Computed values

formula	space group	case	theory	remark	highest optical phonon frequency at Γ [1/cm]
trigonal BaMg$_2$S$_3$	P$\bar{3}$m1	-	PET-OMat-S (machine-learned potential)	without LO-TO splitting	335
rhombohedral Ti$_2$AlC	R$\bar{3}$m	-	PBEsol	without LO-TO splitting	667
Ba2NiCuAs2	P-6m2	-	PBEsol	without LO-TO splitting	212
orthorhombic Zr$_2$TaNbGe$_2$	Immm	(001)-plane biaxial strain: +3%	r²SCAN	without LO-TO splitting	245